Calculated properties

the H jump via O-Si⁴⁺-O (Si(001)/SiO2 interface, model A, around site 12, ∠Si-O-Si 136°/139°, charge +1) was studied in hybrid DFT (HSE06), where its total-energy change for the migration step equals 0.520 eV.
atomic oxygen on the Zn monolayer supported on Rh(111) was studied in the mean of r²SCAN and BEEF-vdW, where its O adatom adsorption energy (1/4 ML) equals -1.84 eV, its out-of-plane O vibration frequency at 1/4 monolayer equals 418 cm-1 and its layer inversion energy for the two outermost layers under adsorbed oxygen equals 0.13 eV atom⁻¹.